| compound | system | theory | remark | ΔE of reaction with adsorbates at infinite separation [eV] |
|---|---|---|---|---|
| dissociation of adsorbed CH<sub>3</sub>C(C)CHC(C)CH<sub>3</sub> into adsorbed CH<sub>3</sub>C(C)CHC(C)CH<sub>2</sub> and H on O-precovered Ru(0001) (3.9 O atoms per nm²) | surface cell area 1.02 nm² | r²SCAN+rVV10//rev-vdW-DF2 | not checked against measurements | 0.45 |
| the reaction RhCl(PF3)2* + BH2* → Rh(PF3)2* + BH2Cl* on Rh(111) | - | r²SCAN+rVV10//rev-vdW-DF2 | this method puts whole depositions too far uphill; the slab's lower magnetic state isn't used | 0.46 |